Simulation summary

HSE06 on r²SCAN geometries predicts that an O atom (neighbours Ga at 1.86 Å (which has 4 O), Ga at 1.98 Å (5 O), In at 2.23 Å (5 O), In at 2.26 Å (5 O); 2.31 Å from the defect) at an O vacancy holding one H (charge +1; as H on metal; the missing O was bonded to 3 In; nearest metals In at 1.9 Å, In at 2.2 Å, In at 2.3 Å, Ga at 2.9 Å and Ga at 3.5 Å) in amorphous InGaZnO4 quenched at 3 K/ps (remark: such values missed their lab check; a learned potential made the glass) has a quadrupole coupling C_Q of ¹⁷O of -1.85 MHz and a field-gradient asymmetry η of 0.36.